Crystal	Case	Functional	Remark	Lowest-energy charge state with the Fermi level at the valence-band maximum of orthorhombic Hf0.5Zr0.5O2 [e]	Thermodynamically stable charge state at EF = E_CBM of orthorhombic Hf0.5Zr0.5O2 [e]
single oxygen vacancy near the interface between (100)-oriented orthorhombic Hf0.5Zr0.5O2 and the amorphous SiO2 beneath it	within a-SiO2, 5.7 Å beyond interface 1, first shell of 2 Si	r²SCAN	one site in one model; shallow levels aren't counted; includes a wider rearrangement of the stack	2	0.00
single oxygen vacancy near the interface between (100)-oriented orthorhombic Hf0.5Zr0.5O2 and the amorphous Al2O3 beneath it	mixed Al/Hf/Zr coordination (2/1/1), 0.0 Å inside a-Al2O3 from interface 1	HSE06	one site in one model; shallow levels aren't counted; a lower structure may be missing	2	-1